Calculated properties

crystal	symmetry	theory	reflectivity at 450 nm [%]	reflectivity at 550 nm [%]	reflectivity at 633 nm [%]	reflectivity at 650 nm [%]
monoclinic Au2Ca3Sb2	#12	r2SCAN+rVV10	50	42	37	37
tetragonal In8Y	#139	r2SCAN	84	86	85	85
tetragonal Rh5TaSc4	#123	r2SCAN	32	42	53	55
Pd2VAl	P4/mmm	r2SCAN	55	59	57	57
orthorhombic La3Ge4	#63	r2SCAN	51	54	53	53
orthorhombic AgRu5Y6	#71	r2SCAN	40	45	54	55
cubic SnBa3N	#221	r2SCAN+rVV10	32	30	29	29
IrInSn	F-43m	r2SCAN	41	43	41	44
MgPd4Ag	C2/m	r2SCAN	55	56	57	57
orthorhombic Pd5IrSc6	#65	r2SCAN	25	41	55	58
MgRh3In2	Cmmm	r2SCAN	49	54	55	55
tetragonal Au2ZrSc	#123	r2SCAN	30	38	53	55
orthorhombic Ga2ZnCuIr2Zr3	#38	r2SCAN	52	52	56	57
tetragonal InFeRh2	#123	r2SCAN	62	60	59	59
orthorhombic IrCaSi2	#63	r2SCAN	41	45	46	46
Sr2CaAu4Sn3	P-4m2	r2SCAN	53	54	52	51
hexagonal Sn2Sr	#186	r2SCAN	58	49	48	48
tetragonal BiGa3Pt4Sr2	#115	r2SCAN	49	63	67	66
monoclinic Al4AuPt2	#12	r2SCAN	55	53	58	60
orthorhombic Au5Li	#65	r2SCAN	46	67	80	81
Sc2HgTl	Fm-3m	r2SCAN	53	51	51	50
orthorhombic NiFe3Ti4	#47	r2SCAN	50	50	53	54
tetragonal CuPd6Hf	#123	r2SCAN	59	55	48	48
tetragonal Co2TaB2	#139	r2SCAN	49	54	58	58
orthorhombic Sn5Ga	#65	r2SCAN	87	86	84	83
monoclinic IrTa2Te6	#12	r2SCAN+rVV10	37	33	32	32
rhombohedral InY2N	#166	r2SCAN	39	46	50	49
hexagonal Cu6Y2La	#191	r2SCAN	44	66	79	79
orthorhombic Al2Pd2Ir	#65	r2SCAN	46	50	52	53
orthorhombic NiFe	#51	r2SCAN	63	63	59	58
CrPd2Pt	P4/mmm	r2SCAN	58	57	67	69
tetragonal CrMoNb2	#123	r2SCAN	58	59	58	58